DFT results

## Sb₄S₂SeTe₃ [#8]
mTASK results
electron band mass: 0.38 mₑ

## Cu₂CdSiS₂Te₂ [#42]
DFT (PBEsol) results
electron band mass: 0.14 mₑ

## InAl2P3 [Cc]
DFT (PBEsol) results
electron band mass: 0.33 mₑ

## SrCuInS₃ [#11]
r2SCAN meta-GGA results
electron band mass: 0.26 mₑ

## WMoSSe₃ [#10]
rVV10 results
remark: doubtful
electron band mass: 0.63 mₑ

## MgPb₄Se₅ [#12]
DFT (PBEsol) results
electron band mass: 0.19 mₑ

## MgHg₂S₃ [#36]
N12 results
electron band mass: 0.15 mₑ

## CrGaS3 [Cmc21]
rev-vdW-DF2 results
electron band mass: 0.99 mₑ